When SrHfO3 (monoclinic) is measured, the formation enthalpy is -1783.6 kJ/mol, or -3.6972 eV/atom (298 K).
Q: What does DFT (r2SCAN) give for strontium hafnium oxide (SrHfO3) in R-3?
A: The heat of formation is -3.57 eV per atom.

Task: estimate the vdW-DF-cx result for VMo2P3 in R32 (remark: doubtful: it includes the strain energy of another functional's geometry).
Answer: heat of formation -0.76 eV per atom

Task: estimate the DFT (LDA) result for ordered ScTe0.5Se0.5 in P-6m2 (+1.5% strain applied along the [0001] axis).
Answer: volume 21.5 Å^3/atom

Q: What does PET-OMAD-S (machine-learned potential) give for LiKPdH2 in I4mm?
A: The volume is 15.5 Å^3/atom.